Q: What does rVV10 give for a neutral fluorine-site vacancy (site 2 of 3) in CrGe₂F₆ [P1̄] (36-atom cell)?
A: The M_tot per cell is 15 Bohr magnetons and the largest local magnetic moment (spin contribution) is 3.249 Bohr magnetons.

Task: estimate the LDA+U result for Cr substituting for Co in Cu2CoSiO5 [C2/m] (1 in 4).
Answer: M_tot per cell 19 Bohr magnetons and largest local magnetic moment (spin contribution) 2.948 Bohr magnetons

Q: What does DFT-PBEsol give for iron-site zirconium in L12 FePd₃ (1 in 8) (remark: doubtful)?
A: The M_tot per cell is 29.91 Bohr magnetons.

Q: What does DFT (LDA) give for a neutral arsenic-site vacancy (site 6 of 6) in Al₇PAs₆ [R3m] (42-atom cell) (remark: doubtful: the moment doesn't fit the electron count, so bands are partly filled on this k-mesh)?
A: The M_tot per cell is 0.750 Bohr magnetons and the largest local magnetic moment (spin contribution) is 0.247 Bohr magnetons.